Calculated properties

When a neutral Rh vacancy in Pt2 Rh1 [#139] (27-atom cell, Pt-rich) is calculated with PET-OMAD-S (machine-learned potential), the E_form is 1.12 eV.

We ran DFT-r2SCAN on the (001) surface of Ti4Pd [I4/mmm] (8.5 Å film) and found that its density of states within about 0.2 eV of the Fermi energy is 1.121 states/eV per atom.